First-principles data

MoTaN (space group P4/nmm, no. 129) by r2SCAN meta-GGA → enthalpy of formation -0.9 eV atom⁻¹
BaHOCl (space group P6₃mc, no. 186) by r2SCAN meta-GGA → conduction-band effective mass 0.44 mₑ
AlCu₂Nb (space group P4/mmm, no. 123) by WC (remark: doubtful: it includes the strain energy of another functional's geometry) → enthalpy of formation -0.1 eV atom⁻¹
Y3PTe2 (space group P-3m1) by r2SCAN meta-GGA → volume per atom 27 A^3/atom
ordered Hf₀.₅Zr₀.₅Ge (space group P2₁/m, no. 11), 4:4 superlattice by r2SCAN meta-GGA → enthalpy of formation -0.8 eV atom⁻¹
RbCuC2 (space group P4/mmm) by DFT-LDA (remark: doubtful: it includes the strain energy of another functional's geometry) → enthalpy of formation 0.6 eV atom⁻¹
In₂Ag₂SeSTe₂ (space group R3m, no. 160), 1:1 superlattice by r2SCAN meta-GGA → electronic density of states near the Fermi level (within about 0.4 eV) 0.277 states/eV per atom
NbSe₂H (space group R3m, no. 160) by HSE06+D3(BJ) → calculated bandgap energy 1.7 eV